Calculated properties

Compound & Space group & Case & Method & Remark & Result \\
\hline
single Mo atom adsorbed on Cu(110) & - & - & DFT (PBEsol) & the same calculation in r2SCAN+rVV10 missed its lab check on barriers; the adatom is metastable, as it's lower once it enters or rearranges the surface; functionals disagree on its spin & Ea for hopping along the fast-diffusion direction 0.183 eV; hopping diffusion barrier along the second easiest direction 1.656 eV; activation energy for adatom exchange with a surface atom 0.161 eV \\
CH₃CH₂CH₃(ads) on W(110) & - & - & rev-vdW-DF2 & - & ΔE_ZPE upon adsorption -0.03 eV; q_ads (Bader) -0.05 e; adsorption-induced work function change at a coverage of one adsorbate per 1.14 nm² -0.43 eV; upper end of the adsorbate's harmonic vibrational spectrum 3001 cm-1 \\
Ge-doped Pca21 ZrO₂, 6.25% of cation sites, with (010)-layered dopants occupying adjacent cation planes in sequence & - & stress-free, Zr30Ge2O64 cell & HSE06 on r2SCAN+rVV10 geometries & not checked against measurements & calculated bandgap energy (counting any defect levels) 5.55 eV \\
gas-phase dissociative electron attachment e⁻ + Mg(NMe2)(OH) → Mg(OH) + NMe2⁻ & - & - & B2GP-PLYP-D3(BJ)//ωB97X-D3(BJ) & not checked against measurements & thermochemical threshold Eth(0 K) 2.38 eV \\
β-Ga₂O₃ & - & Te_O defect, on the O site with 3 Ga neighbours at a mean 1.91 Å, net spin 1 μB at charge +1 and 0 μB at charge 0 & DD-r2SCAN & one charge is never the lowest (negative U); the host also self-traps holes; from an extrapolated curve; such barriers missed their lab check, and real ones can be far lower & classical hole capture barrier at charge 0 from the configuration coordinate diagram 1.00 eV \\
bixbyite-structure In₂O₃(111) surface hydroxylated with 3.4 bridge-bonded OH per nm² & - & reaction O-H* + In(acac)3 → O-In(acac)2* + Hacac (first ligand exchange), 1.78 nm² cell & r2SCAN+rVV10 & not checked against measurements & adsorption energy before reaction (negative if bound) -2.03 eV; energy change on going from the separated reactants to the separated products -0.39 eV; reaction energy for the lowest-energy site found, between separated reactants and separated products -1.14 eV; energy of reaction from isolated reactants to adsorbed products, before any product desorbs -1.66 eV; product desorption energy 1.26 eV \\
cubic Y2O3 & Ia-3 & interstitial Pd & r2SCAN meta-GGA & the spin is unsure; a lower state may be missing & μ_Pd in the PAW sphere at defect charge state q = +3 0.49 Bohr magnetons; μ_Pd in the PAW sphere at defect charge state q = +1 0.66 Bohr magnetons; μ_Pd in the PAW sphere at defect charge state q = -3 0.02 Bohr magnetons \\
wurtzite AlN alloyed with Lu at 8.33% of the cation sites & - & (0001) film at -1% biaxial strain, one quasi-random Al44Lu4N48 cell, single domain & r2SCAN+rVV10 & - & clamped-ion term e33^(0) -0.51 C m⁻²; internal-strain term of e33 2.00 C m⁻²; frozen-ion elastic constant C33 460 GPa \\